First-principles data

Q: What does r2SCAN+rVV10//rev-vdW-DF2 give for the reaction cyclo[C(C(C)(CH3))CCC(CH2)CHCH]* + O* → cyclo[C(C(C)(CH3))CCC(CH)CHCH]* + OH* on Ru(0001) (remark: the same calculation in rev-vdW-DF2 missed its lab check)?
A: The activation energy relative to the separately adsorbed reactants is 1.83 eV.